DFT results

r²SCAN gives Fe3Rh2 [P4/mmm, tetragonal] an ε′(633 nm) of 6.8 and an ε2 at 633 nm of 28.
r²SCAN gives CoPd3Al6 [P3m1, trigonal] an ε′(633 nm) of 0.41 and an ε2 at 633 nm of 13.